Computed values

We ran HSE06 on HfZr2Pt4Sb4 (I-42m) and found that its a-axis length is 6.337 Å, its c-axis length is 12.48 Å, its D_calc is 10.79 g cm⁻³ and its mean nearest-neighbour distance is 2.693 Å.
When NbW₂CoAl₂ (Pmma, No. 51) is calculated with MS-B86bl, the average volume per atom is 14.7 Å3/atom.
We ran r2SCAN on TiNbMo14 (Cmmm) (+1.5% uniaxial strain along [001]) and found that its maximum distance from Ti to its first-shell neighbors is 2.796 Å and its mean ε_trans is -0.467 %.
We ran QSGW on LiNCO (R3m) and found that its computed E_g is 8.85 eV.
We ran HSE06 on Sr₄Au₃Sb (I4/mmm, No. 139) and found that its density of states within about 0.2 eV of the Fermi energy is 0.499 states/eV per atom, its Voigt–Reuss–Hill shear modulus is 19.62 GPa, its Hill-averaged Young's modulus is 50.25 GPa, its elastic tensor component C11 is 61.67 GPa, its elastic tensor component C12 is 29.91 GPa and its elastic tensor component C13 is 23.35 GPa.
When CsLi₂Cl₃ (P4̄m2, No. 115) is calculated with LDA (remark: without LO-TO splitting), the highest-frequency Γ mode without LO–TO splitting is 413 cm⁻¹.
We ran PBEsol on PbS2 (P4/nmm) (on the lattice of NpS2) (remark: without LO-TO splitting) and found that its highest-frequency Γ mode without LO–TO splitting is 262 cm⁻¹.
When AgAuS (C2/c) is calculated with optB88-vdW, the direction-averaged hole mass m_h (harmonic mean) is 0.339 m_0.
We ran rev-vdW-DF2 on ZrS₂ (zirconium(IV) sulfide) (P6₃mc, No. 186) and found that its average electron effective mass is 0.66 m_0.
We ran HISS on Pd₅Ag (C2/m, No. 12) (+1% isotropic strain within the (001) plane) and found that its density of states within about 0.2 eV of the Fermi energy is 0.913 states/eV per atom.
We ran r2SCAN on ZrFe₂In₅ (I4/mmm, No. 139) and found that its computed E_g is 0.00 eV.
When TiNbGa₂As₂ (P4mm, No. 99) is calculated with PET-OMAD-S (machine-learned potential), the lowest Γ-point phonon frequency excluding acoustic modes (imaginary reported as negative) is 83.65 cm⁻¹.
In the lab, Se (P3221) shows a shear modulus of 9 GPa, a Young's modulus of 23.4 GPa (hexagonal, isotropic average of single-crystal elastic constants, ultrasonics), a C11 of 18.6 GPa (trigonal, single crystal, 298 K), a C12 of 7.1 GPa (hexagonal, single crystal, 300 K), a C13 of 26.2 GPa (hexagonal, single crystal, 300 K) and a C33 of 76.1 GPa (trigonal, single crystal, 298 K). We ran MACE-MPA-0+D3(BJ) (machine-learned potential) on trigonal Se (P3221) and found that its Voigt–Reuss–Hill shear modulus is 7.22 GPa, its Hill-averaged Young's modulus is 19.41 GPa, its elastic tensor component C11 is 25.30 GPa, its elastic tensor component C12 is 12.84 GPa, its elastic tensor component C13 is 18.75 GPa and its elastic tensor component C33 is 48.70 GPa.
We ran PBEsol on AlSr₂NbO₆ (P4/mmm, No. 123) (P4/mmm ordering, 33% unlike pairs) and found that its average volume per atom is 12.0 Å3/atom.
When Cu₅RuAl₆ (Cmmm, No. 65) is calculated with PBEsol, the lowest Γ-point phonon frequency excluding acoustic modes (imaginary reported as negative) is 59.84 cm⁻¹.
When Mg₄Sn₂S₃Se₃ (Cm, No. 8) is calculated with BLYP (remark: doubtful: it includes the strain energy of another functional's geometry), the ΔE_f is -1.06 eV per atom.
We ran rigid-ion Morse (force field) on Al2ZrO5 (Cmcm) (remark: without LO-TO splitting) and found that its highest-frequency Γ mode without LO–TO splitting is 1025 cm⁻¹.
We ran PBEsol on Ni₂PbGa₂ (P6₃/mmc, No. 194) (remark: without LO-TO splitting) and found that its highest-frequency Γ mode without LO–TO splitting is 222 cm⁻¹.
When NbPtS₂Se₂ (Pm, No. 6) (pressure: 2 GPa) is calculated with HSE06+D3(BJ), the density of states within about 0.2 eV of the Fermi energy is 0.312 states/eV per atom.
When Ta2WCo9 (R3m) (+1% biaxial strain in the (10-10) plane) is calculated with EAM (force field), the strain energy E_s is 1.542 meV atom⁻¹ and the avg. in-plane stress (+ = tension) is 1.965 GPa.
When Mg₃Bi₂S₂Cl₈ (C2/m, No. 12) is calculated with SevenNet-l3i5+D3(BJ) (machine-learned potential), the K_0 is 31 GPa.
We ran PBEsol on Sc₃As₂S (P3̄m1, No. 164) and found that its average volume per atom is 19.0 Å3/atom.
We ran PET-MAD-S 1.6 (machine-learned potential) on MoAs₂ (molybdenum diarsenide) (C2/m, No. 12) (biaxially strained by +2% in the (010) plane, cell otherwise fixed) and found that its strain energy E_s is 13.21 meV atom⁻¹ and its avg. in-plane stress (+ = tension) is 5.826 GPa.
When CaSnS₂ (Imma, No. 74) is calculated with r2SCAN, the average volume per atom is 24.1 Å3/atom.
We ran PBEsol on La4AsS7 (P-4m2) and found that its density of states within about 0.4 eV of the Fermi energy is 0.183 states/eV per atom, its Voigt–Reuss–Hill shear modulus is 44.75 GPa, its Hill-averaged Young's modulus is 114.5 GPa, its elastic tensor component C11 is 151.8 GPa, its elastic tensor component C12 is 68.50 GPa and its elastic tensor component C13 is 48.53 GPa.
We ran r2SCAN on Cs₂TlCl₅ (I4mm, No. 107) (uniaxially strained by +1.5% along [110], zero transverse strain) and found that its average electron effective mass is 0.72 m_0.
When TlGaSSe (P6₃mc, No. 186) is calculated with BEEF-vdW, the ΔE_f is -0.33 eV per atom.
We ran r2SCAN+D3(BJ) on GaAlAs₂ (P6₃mc, No. 186) and found that its D_calc is 4.702 g cm⁻³, its mean nearest-neighbour distance is 2.429 Å, its a-axis length is 3.926 Å, its c-axis length is 13.05 Å and its mean radius of the first coordination shell around the arsenic site is 2.437 Å.
We ran SCAN+rVV10 on ScInAl2N4 (P4/mmm) and found that its average volume per atom is 10.3 Å3/atom.
When inverse spinel Mg2TiO4 (Imma) is calculated with r2SCAN, the average electron effective mass is 1.54 m_0.
When K₃SiTe₃ (C2/m, No. 12) is calculated with LDA, the computed direct band gap is 1.934 eV.
We ran TASK on RhCo4 (I4/m) and found that its density of states within about 0.2 eV of the Fermi energy is 0.898 states/eV per atom, its spin polarisation near the Fermi level is -72.36 % and its highest spin magnetic moment among all atomic sites is 1.961 Bohr magnetons.